{"compound": "trigonal RbAgPtBr6", "space_group": "P312, No. 149", "method": "r2SCAN+rVV10", "me* [m_0]": 4.50}